According to DFT-r2SCAN, InZr2N MAX phase has a root-mean-square displacement of Zr along one axis at 0 K of 0.033 Å, a root-mean-square displacement of In along one axis at 0 K of 0.039 Å and a root-mean-square displacement of N along one axis at 0 K of 0.053 Å.
At the r2SCAN and r2SCAN+rVV10 level, BiOS (I4/mmm, no. 139) shows a high-frequency dielectric constant of 8.90, an ionic permittivity of 46.9, an index of refraction (n) of 2.98, a Δn of 0.208, a normal-incidence reflectivity from ε_∞ of 0.248 and an electronic part of the polarisability (α_el) of 9.66 Å³ per formula unit.
At the r2SCAN+rVV10 level, AlHg2CuSe4 (I-4, no. 82) shows a first-neighbor distance r(Cu–Se) of 2.39 Å, a first-neighbor distance r(Al–Se) of 2.40 Å and a first-neighbor distance r(Hg–Se) of 2.66 Å.
According to r2SCAN+rVV10 and r2SCAN, Zn5Te4S (Imm2, no. 44) (remark: signs depend on the cell's orientation) has a piezoelectric tensor component e15 of 0.05 C/m2, a piezoelectric tensor component e24 of -0.03 C/m2, a piezoelectric tensor component e31 of 0.07 C/m2, a piezoelectric tensor component e32 of -0.03 C/m2 and a piezoelectric tensor component e33 of 0.04 C/m2.
At the HSE06+SOC level, electron carriers in AgCsCl3 (I4/mmm, no. 139) shows a Seebeck coefficient at 900 K and a carrier concentration of 1e+18 cm⁻³ of -11 μV/K, a Seebeck coefficient at 900 K and a carrier concentration of 1e+19 cm⁻³ of -11 μV/K, a Seebeck coefficient at 900 K and a carrier concentration of 1e+20 cm⁻³ of -12 μV/K and a Seebeck coefficient at 900 K and a carrier concentration of 1e+21 cm⁻³ of -13 μV/K.
According to DFT-r2SCAN, TiCrAgS4 (Cm, no. 8) (remark: without LO-TO splitting) has a highest optical phonon frequency at Γ of 374 1/cm.
According to r2SCAN+rVV10, NbS4 (C2/c) (at 300 K) has a median mean free path of heat carriers of 39 nm, a κ-weighted median phonon speed of 3.2 km s⁻¹ and a median phonon lifetime (heat-carrying modes) of 12 ps.
At the DFT-r2SCAN level, BaRuP (P4/nmm) shows a temperature coefficient of resistivity at 300 K of 0.37 % per K, a 77 K resistivity of 7.7 μΩ·cm, a 8 nm wire resistivity at 300 K along the best of three axes of 66 μΩ·cm, a current-weighted MFP at 300 K of 7.8 nm, a τ_Drude (300 K) of 18 fs and an electronic thermal conductivity from the Wiedemann–Franz law at 300 K of 16 W m⁻¹ K⁻¹.
According to r2SCAN+rVV10, C6H3KN2O4 (Cc, no. 9) (remark: without LO-TO splitting) has a highest optical phonon frequency at Γ of 3210 1/cm.
According to DFT-r2SCAN, ZrPbS3 (Pnma, no. 62) (at 300 K) has a median mean free path of heat carriers of 10 nm, a κ-weighted median phonon speed of 1.6 km s⁻¹ and a median phonon lifetime (heat-carrying modes) of 6.6 ps.
At the DFT-r2SCAN level, CrON (C2/m) shows a mean on-site force constant Φ_ii of Cr of 360 N/m, a mean on-site force constant Φ_ii of O of 233 N/m and a mean on-site force constant Φ_ii of N of 400 N/m.
At the r2SCAN and r2SCAN+rVV10 level, Al2Se3 (Cc, no. 9) (remark: signs depend on the cell's orientation) shows an electronic contribution to the electro-optic coefficient r33 of -2.47 pm/V, an electronic contribution to the electro-optic coefficient r21 of -1.73 pm/V, an electronic contribution to the electro-optic coefficient r62 of -1.70 pm/V, an electronic contribution to the electro-optic coefficient r23 of 1.09 pm/V, an electronic contribution to the electro-optic coefficient r11 of 1.62 pm/V and an electronic contribution to the electro-optic coefficient r42 of 1.05 pm/V.